First-principles data

At the DFT (PBEsol) level, GaAl3N4 [C2/m] (-3% biaxial strain in the (001) plane) (remark: without LO-TO splitting) shows an ω_max(Γ) of 766 cm^-1.

At the HISS level, RbAuH2I4 [I222] (on the lattice of RbAgH2I4) (remark: without LO-TO splitting) shows an ω_max(Γ) of 680 cm^-1.

According to MACE-MPA-0+D3(BJ) (machine-learned potential), YNbSe4 [I4_1/a] (remark: without LO-TO splitting) has an ω_max(Γ) of 217 cm^-1.

According to MACE-MPA-0 (machine-learned potential), luzonite (Cu3AsS4) (+3% uniaxial strain along [100], other dimensions held) (remark: without LO-TO splitting) has an ω_max(Γ) of 275 cm^-1.